First-principles data

Compound	Symmetry	Theory	Softest optical mode frequency at q = 0 (negative if unstable) [1/cm]
C22H8S6	P-1	r2SCAN+D3(BJ)	25.42
orthorhombic Ti<sub>5</sub>Mo<sub>6</sub>Cu	Immm, orthorhombic	PBEsol	81.54